compound	symmetry	case	theory	remark	result
potassium	Cmcm, orthorhombic	r2SCAN structure, axes a < b < c	HSE06	in the main functional it relaxed into a higher symmetry	areal ballistic conductance for transport normal to the (111) plane 0.326 ×10¹⁵ S/m²
Y3Ni6Al2	Im-3m	r2SCAN structure	HSE06	-	areal ballistic conductance for transport normal to the (001) plane 0.273 ×10¹⁵ S/m²; areal ballistic conductance for transport normal to the (110) plane 0.277 ×10¹⁵ S/m²; areal ballistic conductance for transport normal to the (111) plane 0.277 ×10¹⁵ S/m²
Lu3Pt4	R-3	r2SCAN structure	HSE06	-	areal ballistic conductance for transport normal to the (0001) plane 0.315 ×10¹⁵ S/m²; areal ballistic conductance for transport normal to the (10-10) plane 0.303 ×10¹⁵ S/m²; areal ballistic conductance for transport normal to the (11-20) plane 0.304 ×10¹⁵ S/m²; areal ballistic conductance for transport normal to the (10-11) plane 0.315 ×10¹⁵ S/m²
Al2Ge2Sr	P-3m1, trigonal	r2SCAN structure	r2SCAN	its Fermi surface is small, so slight doping could change this greatly; it has a gap, or nearly one, in some functional, so may be no metal	areal ballistic conductance for transport normal to the (0001) plane 0.0171 ×10¹⁵ S/m²; areal ballistic conductance for transport normal to the (10-10) plane 0.0322 ×10¹⁵ S/m²; areal ballistic conductance for transport normal to the (11-20) plane 0.0326 ×10¹⁵ S/m²; areal ballistic conductance for transport normal to the (10-11) plane 0.0302 ×10¹⁵ S/m²
NaAg2	Fd-3m	r2SCAN structure	r2SCAN	-	areal ballistic conductance for transport normal to the (001) plane 0.556 ×10¹⁵ S/m²; areal ballistic conductance for transport normal to the (110) plane 0.547 ×10¹⁵ S/m²; areal ballistic conductance for transport normal to the (111) plane 0.531 ×10¹⁵ S/m²
PRhZr	Pnma, orthorhombic	r2SCAN structure, axes b < a < c	LAK	its Fermi surface is small, so slight doping could change this greatly	areal ballistic conductance for transport normal to the (111) plane 0.0438 ×10¹⁵ S/m²
Sc3SnC	Pm-3m	r2SCAN structure	PBEsol	-	areal ballistic conductance for transport normal to the (001) plane 0.404 ×10¹⁵ S/m²; areal ballistic conductance for transport normal to the (110) plane 0.364 ×10¹⁵ S/m²; areal ballistic conductance for transport normal to the (111) plane 0.364 ×10¹⁵ S/m²
MoSi2-type Ti2Zn	I4/mmm	r2SCAN structure	LAK	-	areal ballistic conductance for transport normal to the (001) plane 0.525 ×10¹⁵ S/m²; areal ballistic conductance for transport normal to the (100) plane 0.696 ×10¹⁵ S/m²; areal ballistic conductance for transport normal to the (110) plane 0.704 ×10¹⁵ S/m²; areal ballistic conductance for transport normal to the (101) plane 0.685 ×10¹⁵ S/m²; areal ballistic conductance for transport normal to the (111) plane 0.701 ×10¹⁵ S/m²